First-principles data

Q: What does HISS give for an O vacancy near the interface of amorphous SiO2 on amorphous InGaZnO4 (6.4 Å into the amorphous InGaZnO4 from interface 1, at a site bonded to 1 Ga + 1 In + 1 Zn) (remark: one site in one model; the glass itself may hold the carrier; a nearby site is lower; a lower state of another sort isn't counted; a lower structure may be missing; the same calculation in HSE06 missed its lab check)?
A: The E(+2/0) − EV, with EV of amorphous InGaZnO4 is 3.24 eV.